Computed values

ErPtSn [P-62m] by r2SCAN → electric field gradient V_zz at Sn 7.82 ×10²¹ V/m², η of the EFG at Sn 0.63
orthorhombic Al5Pt3Ca [#63] by r2SCAN → electric field gradient V_zz at Ca 1.28 ×10²¹ V/m², η of the EFG at Ca 0.12, magnitude of e²qQ/h at the Ca site 1.26 MHz, highest ν_NQR(Ca) 0.270 MHz
hexagonal NiRbCl3 [#194] by r²SCAN+U → electric field gradient V_zz at Rb 1.98 ×10²¹ V/m², η of the EFG at Rb 0.00, magnitude of e²qQ/h at the Rb site 6.40 MHz, highest ν_NQR(Rb) 3.20 MHz, electric field gradient V_zz at Ni 0.21 ×10²¹ V/m², η of the EFG at Ni 0.02
K3GaF6 [R-3] by r2SCAN → electric field gradient V_zz at Ga 0.069 ×10²¹ V/m², η of the EFG at Ga 0.00, magnitude of e²qQ/h at the Ga site 0.283 MHz, highest ν_NQR(Ga) 0.142 MHz, electric field gradient V_zz at F 7.82 ×10²¹ V/m², η of the EFG at F 0.10
Ba3MgGe2 [Ibam] by r2SCAN → electric field gradient V_zz at Mg -0.085 ×10²¹ V/m², η of the EFG at Mg 0.93, magnitude of e²qQ/h at the Mg site 0.408 MHz, highest ν_NQR(Mg) 0.109 MHz, electric field gradient V_zz at Ge 6.30 ×10²¹ V/m², η of the EFG at Ge 0.70
rhombohedral Zn2AgMgY4 [#166] by r2SCAN → electric field gradient V_zz at Mg -0.37 ×10²¹ V/m², η of the EFG at Mg 0.00, magnitude of e²qQ/h at the Mg site 1.77 MHz, highest ν_NQR(Mg) 0.530 MHz, electric field gradient V_zz at Ag 3.28 ×10²¹ V/m², η of the EFG at Ag 0.00
trigonal PtAgLiCl6 [#163] by r2SCAN → electric field gradient V_zz at Cl 27.1 ×10²¹ V/m², η of the EFG at Cl 0.32, magnitude of e²qQ/h at the Cl site 53.6 MHz, highest ν_NQR(Cl) 27.3 MHz
triclinic C10H13NO5 [#2] by r²SCAN+rVV10 → electric field gradient V_zz at N 2.54 ×10²¹ V/m², η of the EFG at N 0.86, magnitude of e²qQ/h at the N site 1.26 MHz, highest ν_NQR(N) 1.21 MHz